First-principles data

Pd5InSe2 [I4/mmm] by rev-vdW-DF2 => formation energy per atom -0.38 eV atom⁻¹
ZrNb2C2 (001) surface [Immm] by r2SCAN => work function φ 2.56 eV
Zr2GaC [P6_3/mmc], dilute limit of Mn doping by r2SCAN => manganese heat of solution 1.09 eV, solution energy of Mn at the solubility limit 1.09 eV, ΔV per Mn atom 1.8 Å³
farringtonite (Mg3(PO4)2), (011) face by r2SCAN => semilocal EA 2.33 eV, semi-local DFT ionization potential (IP) 8.24 eV